Task: estimate the HSE06 result for the (11-20) surface of La2CoAlO6 [R-3] (10.7 Å film).
Answer: average nearest-neighbour interatomic distance 1.968 Å, height difference between the highest and lowest nuclei in the film 10.04 Å and closest atom–atom distance 1.802 Å

Q: What does HSE12s+SOC give for OsTlO3 [R-3]?
A: The calculated band gap Eg is 0.17 eV.

Task: estimate the LDA result for the neutral point defect Se_{Sn} in Sc4SnC2Se [P-6m2] (32-atom simulation cell).
Answer: DOS near EF (about ±0.4 eV) 0.243 states/eV per atom

Q: What does BLYP give for Au substituting for Fe in FeRh6Pt [P4/mmm] (1 in 4) (remark: doubtful: it includes the strain energy of another functional's geometry)?
A: The energy of substitution is 1.01 eV.

Q: What does r2SCAN give for the (010) face of Ba6IrO2 [C2/m] (t_film = 8.7 Å)?
A: The average nearest-neighbour interatomic distance is 2.525 Å, the height difference between the highest and lowest nuclei in the film is 7.200 Å and the closest atom–atom distance is 2.357 Å.

Q: What does r²SCAN+D3(BJ) give for the neutral point defect S_{Te} (site 1 of 2) in Li2In2STe3 [C2] (32-atom host supercell, chemical potentials taken from the elemental phases) (remark: doubtful: it includes the strain energy of another functional's geometry)?
A: The formation energy E_f is -0.55 eV.

Task: estimate the OFR2 result for the (110) face of V3CoNi2 [P4/mmm] (t_film = 7.1 Å) (remark: doubtful: it includes the strain energy of another functional's geometry).
Answer: surface energy σ 2.93 J m-2

Q: What does r2SCAN give for the (001) face of Cr2Fe [Fmmm] (t_film = 11.9 Å) (remark: doubtful: the cells may be in different spin or electronic states, so their differences needn't come from the stated change)?
A: The surface energy σ is 3.77 J m-2.

Task: estimate the r2SCAN result for the point defect Ga_{Sn} in ilmenite-type CaSnO3 (x_Ga = 12.5%).
Answer: unit-cell edge length a 5.477 Å, length of lattice vector c 15.28 Å, mean distance between the dopant and its 6 nearest neighbours 2.028 Å and change in average atomic volume -1.048 %

Task: estimate the r²SCAN+SOC result for W substituting for Ta in K3ScTa2O9 [P-3m1] (1 in 6).
Answer: DOS near EF (about ±0.4 eV) 0.501 states/eV per atom

Task: estimate the PBEsol result for IrSn2 [Fm-3m].
Answer: DOS near EF (about ±0.4 eV) 0.448 states/eV per atom

Q: What does BEEF-vdW give for ordered PtSe0.5S0.5 [P4/mmm]?
A: The mean atomic volume is 17.8 Å³ per atom.

Q: What does r2SCAN give for the neutral point defect V_{Sn} in SnZnGe2O6 [R3] (40-atom host supercell, chemical potentials taken from the elemental phases) (remark: doubtful: a reported test of magnetic order or of stability may not show what is said of it)?
A: The formation energy E_f is -3.28 eV.

Task: estimate the SevenNet-0 (machine-learned potential) result for the neutral point defect C_{i} in VCrPd6 [P4/mmm] (32-atom host supercell, chemical potentials taken from the elemental phases).
Answer: formation energy E_f 0.97 eV

Q: What does sX-LDA give for the (110) face of BaPo [Fm-3m] (t_film = 12.5 Å)?
A: The calculated minimum direct band gap is 1.254 eV.

Task: estimate the HISS result for SrThBr6 [Pmma].
Answer: calculated band gap Eg 4.29 eV

Task: estimate the r2SCAN result for W substituting for Mo in HfMoSi [P31m] (1 in 9).
Answer: unit-cell edge length a 7.026 Å, length of lattice vector c 3.455 Å, mean distance between the dopant and its 4 nearest neighbours 2.576 Å and change in average atomic volume -0.025 %

Task: estimate the r²SCAN+D3(BJ)-ATM result for a neutral F vacancy (site 1 of 3) in Rb4KF5 [Immm] (30-atom cell).
Answer: total magnetization of the cell 1 Bohr magnetons and max. atomic spin moment ms 0.023 Bohr magnetons

Q: What does HSE06 give for Pu2Pd2In [P4/mbm] (remark: not the ground state)?
A: The net spin moment is 2.12 Bohr magnetons per atom.

Q: What does HSE06 give for the point defect Ti_{V} in B2 VRu [Pm-3m] (1 in every 16 substituted)?
A: The DOS near EF (about ±0.4 eV) is 0.785 states/eV per atom.

Q: What does HSE06 give for Rh3Pt5 [C2]?
A: The DOS near EF (about ±0.4 eV) is 1.164 states/eV per atom.

Q: What does r²SCAN+SOC give for the point defect Zn_{Al} (8-fold site) in NbRh2Al3 [P4/mmm] (1 in every 12 substituted) (remark: doubtful: it includes the strain energy of another functional's geometry)?
A: The energy of substitution is 0.99 eV.

Q: What does HSE06 give for AuSn2Sb [R-3m]?
A: The DOS near EF (about ±0.4 eV) is 0.385 states/eV per atom.

Q: What does LAK give for Ca2Pb4Te2Se3S [Pmmm]?
A: The average electron effective mass is 0.26 m0.